First-principles data

HSE06 hybrid DFT predicts that the Cu_{Zn} defect in Cd2ZnSSe2 (space group #36) (1-in-6 replacement) (remark: doubtful: it includes the strain energy of another functional's geometry) has an energy of substitution of 2.02 eV.

r2SCAN meta-GGA predicts that the (100) Ag2GeTe3 surface (space group #44) (film thickness 8.9 Å) has a surface energy γ of 0.22 J m-2.

HSE06 hybrid DFT predicts that Mg2Rh3In (space group P4/mmm) (remark: doubtful: it includes the strain energy of another functional's geometry) has a ΔHf of -0.67 eV/atom.

vdW-DF2 gives In4NP3 (space group #160) a computed occupied-unoccupied gap of 0.000 eV.